Simulation summary

Compound	Space group	Case	Functional	Remark	Formation energy [eV per atom]	experiment
Mo$_{3}$WSe$_{8}$ (molybdenum tungsten selenide)	#25	-	SCAN	doubtful: it includes the strain energy of another functional's geometry	-0.63	-
Ge$_{2}$Bi$_{2}$STe$_{4}$	#8	-	SCAN	doubtful: it includes the strain energy of another functional's geometry	-0.04	-
BaGe$_{6}$N$_{8}$	#44	-	AM05	doubtful: it includes the strain energy of another functional's geometry	-0.27	-
NaCd4P3	R-3m	-	PET-OMat-S (machine-learned potential)	-	-0.16	-
Ag$_{2}$PbSbI	#156	-	r2SCAN+rVV10	-	-0.16	-
Al$_{2}$SeS	#11	-	DFT-LDA	-	-0.79	-
GeHf$_{2}$N$_{4}$	#6	-	DFT-LDA	doubtful: it includes the strain energy of another functional's geometry	-1.19	-
RuFe2Co	P4/mmm	-	SevenNet-0 (machine-learned potential)	doubtful: it relaxed to a cell whose proportions differ from the given one's by over 8%	-0.03	-
spinel nickel orthogermanate	-	FM ordering	DFT (PBEsol)	-	-1.16	-
KAg$_{3}$O$_{2}$ (potassium silver oxide)	#164	-	MACE-MPA-0 (machine-learned potential)	-	-0.44	-
HfTaC (hafnium tantalum carbide)	#156	-	WC	-	-0.63	-
ditantalum pentoxide	#12	initialized in the C2 phase	MACE-MPA-0+D3(BJ) (machine-learned potential)	-	-2.99	Ta2O5 (phase not stated): formation enthalpy -2050 kJ/mol (293 K)
La$_{2}$InGaO$_{6}$ (lanthanum indium gallium oxide)	#146	-	MACE-MPA-0 (machine-learned potential)	-	-2.62	-
FePdB2	I-4m2	-	DFT (PBE)	-	-0.15	-
Ga$_{4}$AsP$_{3}$	#215	-	DFT-LDA	-	-0.37	-
Pb2HfTiO6	P4/mmm	-	SCAN	doubtful: it includes the strain energy of another functional's geometry	-2.65	-
V$_{3}$GeS$_{4}$O	#187	-	DFT (PBE)	-	-0.56	-
CdSnPSb	#160	-	RPBE	doubtful: it includes the strain energy of another functional's geometry	-0.03	-
ZrTi$_{2}$N$_{3}$ (zirconium titanium nitride)	#164	-	MACE-MPA-0 (machine-learned potential)	-	-1.73	-
NbTiSi$_{4}$ (niobium titanium silicide)	#12	-	LAK	doubtful: it includes the strain energy of another functional's geometry	-0.36	-
Mg$_{4}$Ni$_{3}$Ge (magnesium nickel germanide)	#155	-	DFT (PBE)	-	-0.19	-
PtLiGe$_{2}$ (platinum lithium germanide)	#58	-	SevenNet-l3i5 (machine-learned potential)	-	-0.40	-
Cs$_{2}$AuInBr$_{6}$ (cesium gold indium bromide)	#123	-	DFT (PBEsol)	-	-1.20	-
InTiF$_{4}$ (indium titanium fluoride)	#215	-	DFT (PBEsol)	-	-2.52	-
Co-Al-Cu compound Co$_{2}$AlCu	#187	-	MACE-MPA-0 (machine-learned potential)	-	-0.03	-
RbKO (rubidium potassium oxide)	#129	-	MACE-MPA-0 (machine-learned potential)	-	-0.96	-
In$_{2}$GaAlAs$_{4}$ (indium gallium aluminum arsenide)	#8	-	PET-MAD-S 1.6+D3(BJ) (machine-learned potential)	-	-0.43	-
Ga2AlSbAs2	P3m1	-	DFT (r2SCAN)	doubtful: it includes the strain energy of another functional's geometry	-0.40	-
B$_{2}$AsSb	#156	-	DFT (PBE)	-	0.24	-
SnGeO$_{2}$S$_{2}$	#65	-	DFT-LDA	-	-0.95	-
ZrSi$_{2}$O$_{6}$	#21	-	DFT-LDA	doubtful: it includes the strain energy of another functional's geometry	-3.15	-
Na$_{2}$Al$_{2}$SiSb	#99	-	PET-OMat-S (machine-learned potential)	-	-0.14	-